Calculations on the neutral vanadium vacancy in a sheet of HfVS2Se2 (36-site supercell) with optPBE-vdW (remark: doubtful) yield a WF of 5.85 eV. With hybrid DFT (HSE06), we obtain for a (100) thin film of CaLa2Pd (thickness: approx. 11 Å, indexing: ordered cell, substitution: Ba for outermost Ca) a WF of 2.46 eV. Calculations on the (010) surface of HfTi2VO8 (Immm) (9.8 Å film) with HISS (remark: doubtful: the run may have ended in a false, metastable or unconverged electronic or spin state) yield a WF of 6.37 eV. Calculations on a (110) film of LaSb (about 15 Å thick) with vdW-DF3-opt2 (remark: doubtful) yield a WF of 3.73 eV. Calculations on the (001) surface of HfPtGe (Pnma, no. 62) (t_film = 15.3 Å) with DFT (r2SCAN) yield a WF of 4.27 eV. Calculations on the (10-10) surface of HfZr2C3 (P-3m1, no. 164) (t_film = 5.7 Å) with TM yield a WF of 3.80 eV. Calculations on the (11-20) surface of Hf2ZrN2 (R3m, no. 160) (t_film = 8.0 Å) with DFT (PBEsol) yield a WF of 3.45 eV. With DFT (r2SCAN), we obtain for a (001) thin film of YAl (thickness ~11 Å, In replacing the outermost Al atoms) a WF of 3.60 eV. With DFT (r2SCAN), we obtain for the (101) surface of Mg4SnSb (P4/mmm, no. 123) (t_film = 7.8 Å) a WF of 3.62 eV. With DFT (PBEsol), we obtain for the (010) surface of CeY3S6 (P21/m) (7.8 Å film) a WF of 3.88 eV. Calculations on a (100) film of YPdBC (about 9 Å thick (on the ordered crystal's own axes)) with DFT (PBEsol) yield a WF of 3.77 eV. With optB88-vdW, we obtain for the (11-20) surface of TiNbCAs (P-3m1, no. 164) (t_film = 6.5 Å) a WF of 4.17 eV. With DFT (PBEsol), we obtain for the neutral Te vacancy (next to 2 Hf and 1 Zr) in a sheet of HfZrS2Te2 (36-site supercell) a WF of 4.85 eV. With r2SCAN+rVV10, we obtain for the (110) surface of TiNb2Mo (F-43m, no. 216) (t_film = 9.1 Å) a WF of 4.62 eV. Calculations on a (110) film of TiPd2Sn (about 9 Å thick, with Pt for the outermost Pd) with rev-vdW-DF2 yield a WF of 4.58 eV. With DFT (LDA), we obtain for the (110) surface of Sc4Zr5 (I4/mmm) (13.5 Å film) a WF of 2.65 eV.